First-principles data

At the r2SCAN level, trigonal Np2YO6 [P-3m1] shows a Fermi-level DOS including spin-orbit effects of 0.75 per eV per atom.
At the r²SCAN+U level, monoclinic V3SrK2F12 [C2/m] shows a volume of 16.3 Å³/atom.
At the r2SCAN level, tetragonal MgSr8 [I4/mmm] shows an unscreened plasma energy of the conduction electrons of 2.48 eV, a smallest principal value of unscreened ħω_p of 2.28 eV, a ħω of the lowest plasmon of 5.98 eV, a plasmonic figure of merit −ε′/ε″ at 633 nm of 1.4, a solar absorptivity of the opaque material of 31 % and a daylight transmittance of a 10 nm film of 59 %.
According to r2SCAN, orthorhombic KRbC2 [Pnma] has a number of electrons in occupied 4p states per Rb atom of 6.0, a Rb 4p-band center vs. VBM (occupied states) of -10.55 eV, a number of electrons in occupied 3p states per K atom of 6.0, a K 3p-band center vs. VBM (occupied states) of -12.87 eV, a number of electrons in occupied 2p states per C atom of 3.3 and a C 2p-band center vs. VBM (occupied states) of -1.14 eV.
At the r2SCAN level, monoclinic Ag2SeO3 [P2_1/c] shows an average Bader volume of Ag of 18.2 Å^3, an average Bader volume of Se of 14.0 Å^3 and an average Bader volume of O of 12.3 Å^3.
At the r²SCAN+rVV10 level, LaYbSe3 [Cmcm] shows a Fermi-level DOS including spin-orbit effects of 0.41 per eV per atom.
At the r²SCAN+rVV10 level, triclinic C14H6Dy2K2O18 [P-1] shows an electron effective mass m* of 4.50 m_e.
At the r2SCAN level, tetragonal SnCu2 [P4/nmm] shows a Cu 3d PDOS at EF (states/eV/Cu atom) of 0.098, a Sn 5s PDOS at EF (states/eV/Sn atom) of 0.071 and a Sn 5p PDOS at EF (states/eV/Sn atom) of 0.49.